At the PBE level, ordered Cd$_{0.5}$Hg$_{0.5}$Se (P-4m2, No. 115) (remark: doubtful: it includes the strain energy of another functional's geometry) shows a mixing energy relative to HgSe and CdSe in the F-43m structure of 4.449 meV/atom. At the PBE level, ordered Cd$_{0.25}$Hg$_{0.75}$Se (P-43m, No. 215) shows a mixing energy relative to HgSe and CdSe in the F-43m structure of 2.906 meV/atom.